With DD-r²SCAN, we obtain for a Se_O center in bixbyite In2O3 (net spin 1 μB at charge +3 and 0 μB at charge +2, in a metastable form at charge +2) (remark: it has rearranged away from the named sites; one charge is never the lowest (negative U); from an extrapolated curve; such barriers missed their lab check, and real ones can be far lower) a classical electron capture barrier at charge +3 from the configuration coordinate diagram of 0.06 eV.
Calculations on a surface Ir atom (bonded to 9 Ir, and to Cl of the adsorbate; 0.1 Å above the adsorbate-free surface's top heavy atom; one of 2 alike) beside intact adsorbed WCl5 on bare Ir(111) surface (coverage 0.98 per nm²) with r²SCAN ΔSCF on r²SCAN+rVV10 geometries (remark: its lab check passed, but had no case like this) yield an Ir 4f7/2 core-level binding energy (CLBE, Fermi-level reference, aligned to one measured peak) of 60.61 eV, a binding energy offset of the iridium 4f7/2 photoemission peak from the substrate's own peak of -0.20 eV, an initial-state contribution to the Ir 4f7/2 core-level shift relative to the substrate peak of -0.36 eV and a final-state term of ΔE_B(Ir 4f7/2) relative to the substrate peak of 0.16 eV.
Calculations on aqueous [Zr(HPO4)(OH)(H2O)4]⁺ (pentagonal bipyramidal, singlet, ligand bound by 2 phosphoryl O, protonated at phosphoryl O; ligand, in any protonation state: phosphate) with B3LYP-D4/C-PCM with no outer waters yield a r(O–H) for the most positive H of 0.971 Å, a ZPE of 362.7 kJ/mol and a zirconium coordination number (CN) of 7.
Calculations on one tungsten adatom on a 1×1 commensurate silver overlayer two atomic layers thick on Ru(0001) with r²SCAN+rVV10 (remark: not checked against measurements; the adatom is metastable, as it's lower once it enters or rearranges the surface; it may sink or react before it hops; a lower route may have been missed; the adatom is partly embedded, or the surface buckles under it; the added element's arrangement is assumed) yield a surface migration energy by the hopping mechanism, easiest direction of 0.201 eV.
Calculations on the band of the wag of BH2 bonded to two Ge (one mode per cell) at the reacting site after the step B2H6(g) → BH3* + BH3(g) (at the two atoms of one dimer (bare Ge and bare Ge)) on otherwise H-covered Ge(001)-2×1 (2.6 nm² cell) with rev-vdW-DF2 (remark: not checked against measurements; the product may have lower forms) yield an IR band intensity per simulation cell (electric field along the surface normal) of 0.3 km/mol.
With ωB97M-V//ωB97X-D3(BJ), we obtain for the gas-phase conversion of RuH(O)F3 to RuH2(O)F2 via protonolysis by H2 with release of HF an Eckart tunneling correction factor for the highest transition state at 100 °C of 2.1, an Eckart tunneling correction factor for the highest transition state at 200 °C of 1.5, an Eckart tunneling correction factor for the highest transition state at 300 °C of 1.3 and an Eckart tunneling correction factor for the highest transition state at 400 °C of 1.2.
Calculations on a Zn atom (bonded to 4 O; 2.90 Å from the defect) at interstitial H (charge -1; as a hydroxyl; nearest metals Ga at 2.3 Å, Zn at 2.4 Å, Ga at 2.5 Å, Ga at 2.5 Å and Zn at 2.7 Å) in amorphous GaZnO_x (Ga/Zn = 2/1) with HSE06 on r²SCAN geometries (remark: such values missed their lab check; a learned potential made the glass; metals trap two of the electrons; includes a lasting rearrangement of the glass) yield a ⁶⁷Zn quadrupole coupling constant (C_Q) of -31.5 MHz.
Calculations on Hf0.75Zr0.25O2 (polar orthorhombic Pca2₁) doped with Sc on 12.5% of the cation sublattice and charge-balanced by vacancies on 3.12% of O sites (stress-free, one quasi-random Hf21Zr7Sc4O62 cell, single domain, axis 1 the long one and 3 along the polarization as counted from fluorite) with GGA-PBEsol (remark: not checked against measurements) yield a piezoelectric modulus e31 of 0.23 C/m², a piezoelectric modulus e32 of -1.25 C/m², a piezoelectric modulus e15 of 0.08 C/m² and a piezoelectric modulus e24 of 0.77 C/m².
Calculations on random substitution of nitrogen by fluorine in TiN (space group Fm-3m, no. 225) (2.9 per 100 lattice sites, or 6% of the N sites) with LDA on PBEsol geometries yield a density of states at the Fermi level of 0.41 states/(eV atom).
Calculations on a surface O atom (bonded to Al, and to Si of the adsorbate; level with the adsorbate-free surface's top heavy atom) beside the adsorbed product of the step O-H* + Si2Cl6 → O-Si(SiCl3)Cl2* + HCl (SiCl3 = trichlorosilyl) on AlN(10-10) with coadsorbed OH and H, one on each first-layer Al and N atom, respectively (coverage 1.08 per nm²) with r²SCAN+rVV10 (remark: the surface is metastable, as it has a lower form; the product may have lower forms) yield a r(O-Al) of 1.74 Å and an O–Si bond length to the adsorbate of 1.59 Å.
Calculations on an O atom (bonded to 1 In and 3 Zn; 3.85 Å from the defect) at interstitial H (charge -1; as H on metal; nearest metals Zn at 1.6 Å, Zn at 1.7 Å, Zn at 2.8 Å, Zn at 3.1 Å and Zn at 3.2 Å) in amorphous InZnO_x (In/Zn = 1/3) with HSE06 on r²SCAN geometries (remark: such values missed their lab check; a learned potential made the glass; usually not the lowest form at this charge; includes a lasting rearrangement of the glass) yield a nuclear quadrupole coupling constant C_Q of ¹⁷O of 2.11 MHz.
Calculations on interstitial Ru in MgAl2O4 spinel (space group Fd-3m) with r²SCAN with HSE06 band edges (remark: a lower state may be missing; less sure for a partly filled d or f shell; a charge may not be stable; the host's gap may be too narrow) yield an E(2+/+) - E_VBM of 5.10 eV, an E_CBM - E(2+/+) of 2.08 eV, an E(+/0) - E_VBM of 5.17 eV and a donor ionization energy (+/0) of 2.01 eV.
With r²SCAN, we obtain for an O atom (bonded to 2 In, 1 Ga and 1 Zn; 3.18 Å from the defect) at an O vacancy with one H 6.8 Å away (charge +1; as H on metal; the missing O was bonded to 2 In, 1 Ga and 1 Zn; the metals nearest to the vacant site are Zn at 1.9 Å, In at 1.9 Å, Ga at 2.3 Å, In at 2.5 Å and In at 3.4 Å) in a-In–Ga–Zn–O with cation ratio In:Ga:Zn = 3:2:1 (remark: such values missed their lab check; a learned potential made the glass; includes a lasting rearrangement of the glass) a nuclear quadrupole coupling constant C_Q of ¹⁷O of 2.75 MHz and an asymmetry η_Q of the quadrupole coupling tensor of 0.49.
Calculations on randomly located cobalt vacancy defects (V_Co) in Co2Si (space group Pnma, no. 62) (6.2 per 100 lattice sites, or 9% of the Co sites, begun with parallel moments, atoms at rest, averaged over directions, two spin channels in parallel) with PBEsol + Kubo-Greenwood (remark: may be somewhat high, as the method gives the perfect crystal a resistivity too; spin mixing could raise it; unreliable and perhaps mostly an artifact, as the method gives even the perfect crystal a sizable resistivity; the host has few or slow carriers, so it may be off severalfold; any ferromagnetism of this host is weak, and may not be real) yield a residual electrical resistivity of 142 μΩ cm and a ρ_res/c (c = defect concentration) of 23 μΩ cm per % of sites.
Calculations on Mg_Al–Y_Al in alpha-Al2O3 (space group R-3c, no. 167) (charge 0, spin 1/2, about C1 symmetry, nucleus: Al with 6 O at 1.85 to 1.96 Å, 1.96 Å from the atom with the most spin) with DD-PBE0 on HSE06 geometries (remark: the isotropic part lacks core polarization) yield an a_iso(²⁷Al) of -12.8 MHz and a ²⁷Al dipolar hyperfine coupling b (A_∥ = a_iso + 2b) of 2.07 MHz.
With r²SCAN, we obtain for an O atom (bonded to 2 In and 2 Zn; 2.84 Å from the defect) at interstitial H (charge +1; as a hydroxyl; nearest metals Zn at 2.4 Å, In at 2.5 Å, In at 2.6 Å, In at 2.7 Å and Zn at 2.8 Å) in amorphous InZnO_x (In/Zn = 2/1) (remark: such values missed their lab check; a learned potential made the glass) a nuclear quadrupole coupling constant C_Q of ¹⁷O of -1.56 MHz and an asymmetry η_Q of the quadrupole coupling tensor of 0.62.